DFT results

| Compound | Symmetry | Method | Incompressibility [GPa] |
|---|---|---|---|
| Ba₂₄PaZr₂TcO₃₂ | P4/mmm | r²SCAN | 74 |
| β1-NiZn | P4/mmm | r²SCAN | 171 |
| Li3Zn2In3Se4S4 | P21/m | r2SCAN+rVV10 | 38 |
| InTaF6 | R-3 | r²SCAN | 18 |
| KCuTiS₃ | Cmcm | r²SCAN | 46 |
| Ni₇Ir₂Al₈Si₂ | R3̄m | r²SCAN | 183 |
| Lu₅Y₆AgO₁₈ | Cm | r²SCAN | 150 |
| W₄Al₃B₄ | Immm | r²SCAN | 257 |